{"formula": "CaHg3F8", "sg": "Pm-3m", "xc": "PBEsol", "G_H [GPa]": 21.30, "Young's modulus E in the Hill approximation [GPa]": 59.60, "highest zone-center phonon frequency of the computed cell [1/cm]": 370.3, "mixing energy relative to CaF2 and HgF2 in the Fm-3m structure [meV per atom]": 0.158, "Poisson's ratio (Voigt–Reuss–Hill average)": 0.399, "polycrystalline longitudinal sound velocity [km s⁻¹]": 4.023}
{"formula": "In3AlP3As", "sg": "Amm2, No. 38", "case": "(010) biaxial strain, ε = +2.4%", "xc": "r2SCAN", "remark": "doubtful", "static relative permittivity": 12.7}